Simulation summary

At the harmonic transition-state theory on optB88-vdW//rev-vdW-DF2 level, the reaction Al(C2H5)(Cp)* → Al(C2H5)* + (Cp)* on Al/Co-terminated CoAl(110) (remark: the same calculation in rev-vdW-DF2 missed its lab check on barriers) shows a log10 k_f(200 °C) in s⁻¹ of 9.2, a log10 k_f(300 °C) in s⁻¹ of 10.0, a log10 k_f(400 °C) in s⁻¹ of 10.5 and a log10 of the reverse rate constant in s⁻¹ at 300 °C, per site at unit coverages of 10.5.
According to LAK ΔSCF on r²SCAN geometries, a Ga atom (with a share of the trapped electrons; neighbours O at 1.90, 1.92 and 1.92 Å; nearest metal Zn at 2.45 Å; 1.6 Å from the defect) at an O vacancy (charge 0; the missing O was bonded to 1 Ga and 2 Zn; nearest metals Zn at 1.6 Å, Ga at 1.6 Å, Zn at 2.2 Å, Zn at 2.6 Å and Ga at 3.3 Å) in amorphous In-Ga-Zn-O (In:Ga:Zn = 1:3:6) (remark: not checked against measurements; a learned potential made the glass) has a Ga 2p XPS binding energy shift vs. the mean over Ga atoms in the defect-free film of -0.45 eV.
At the r²SCAN+rVV10 level, an F atom (in CF; bonded to C) of reacted CF2 (split into CF (on Ru) and F (on Ru)) on 0.25 ML O(hcp)/Ru(0001)-(2×2) (coverage = 0.99/nm2) (remark: other products may be lower) shows a d_F-C of 1.31 Å and a vertical distance above the highest heavy atom of the adsorbate-free surface of 1.5 Å.
At the rev-vdW-DF2 with HSE06 band edges level, Co in an interstitial position in zinc blende aluminum arsenide (using elemental reference phases for the atomic chemical potentials) (remark: a lower state may be missing; not checked against measurements) shows a defect formation energy E^f for a mid-gap Fermi level of 1.92 eV and an equilibrium charge state for a mid-gap Fermi level of 1 e.
According to GGA-PBEsol, the Σ29 (423)[11-2] symmetric tilt grain boundary in rock-salt MgO (remark: not checked against measurements) has a γ_GB of 2.268 J/m².
According to HSE06 + transition-state theory with r²SCAN prefactors, an O vacancy in amorphous InGaZnO4 (168-atom sample no. 4) (remark: a learned potential made the glass; not checked against measurements) has a log10 of the defect diffusivity in cm²/s, charge +2, 100 °C of -21.4, a log10 of the defect diffusivity in cm²/s, charge +2, 200 °C of -17.1, a log10 of the defect diffusivity in cm²/s, charge +2, 300 °C of -14.3 and a log10 of the defect diffusivity in cm²/s, charge +2, 400 °C of -12.3.
At the ωB97M-V//ωB97X-D3(BJ) level, the gas-phase DI channel e⁻ + Zr(O)H → 2e⁻ + ZrH⁺ + O (remark: not checked against measurements; unsure, as CCSD(T) disagrees) shows a 0 K thermochemical threshold energy of 14.29 eV.
According to r²SCAN ΔSCF on r²SCAN+rVV10 geometries, a C atom (bonded to H and 2 O) of intact adsorbed HCOOH on amorphous Al2O3 with 7.2 F per nm² (coverage 0.90 per nm²) (remark: not checked against measurements; one small patch, and a learned potential made the glass; the surface is metastable, as it has a lower form) has an initial-state part of the C 1s shift (relative to C bonded to H and 2 O in gaseous HCOOH) of 2.55 eV.
At the transition-state theory on ωB97M-V//PBE0-D3(BJ) level, the gas-phase reaction Ir(MeCp)(chd) + H2 → IrH(chd) + MeCpH (chd: 1,3-cyclohexadiene) (remark: not checked against measurements; the saddle lies below the separated products; oxidative addition wasn't searched) shows a log10(k′/s⁻¹), with k′ the pseudo-first-order rate constant at 100 Pa co-reactant and 200 °C of -17.0, a log10(k′/s⁻¹), with k′ the pseudo-first-order rate constant at 100 Pa co-reactant and 300 °C of -12.2 and a log10(k′/s⁻¹), with k′ the pseudo-first-order rate constant at 100 Pa co-reactant and 400 °C of -8.8.
According to r²SCAN+rVV10, a loss peak (mostly the O-H stretch of hydrogen-bonded OH bonded to Si) in the infrared difference spectrum (after less before, reacting groups only, field normal to the surface, 20 cm-1 line width) of the step O-H* + SiH3(NiPr2) → O-SiH3* + HNiPr2 on amorphous SiO2 with 4.1 OH per nm² (1.5 nm² cell) (remark: not checked against measurements; one small patch, and a learned potential made the glass; the product may have lower forms) has a per-cell reduction in infrared intensity I_IR, from peak height as a single-line equivalent of 30 km/mol.
At the r²SCAN-D4//ωB97X-D3(BJ) level, the gas-phase dissociative electron attachment e⁻ + NbO(OMe)2 → NbO(OMe)⁻ + OCH3 (remark: not checked against measurements; a ground state's spin is unsure) shows a 0 K thermochemical threshold energy of 3.68 eV.
At the r²SCAN+rVV10 level, an O atom (in C6H18N3O3Zr; bonded to C and O) of the adsorbed product of the step O-Zr(NMe2)3* + O3 → O-Zr(NMe2)2(NMeCH2-OOOH)* (earlier: Zr(NMe2)4 binds at O-H and loses NMe2 as HNMe2) on hydroxylated (1̄11) surface of monoclinic ZrO₂ with 4.5 bridging OH groups per nm² (coverage = 0.75/nm2) (remark: the product may have lower forms) shows a d_O-C of 1.45 Å, an interatomic distance between bonded O atoms of 1.47 Å and a vertical distance above the highest heavy atom of the adsorbate-free surface of 1.4 Å.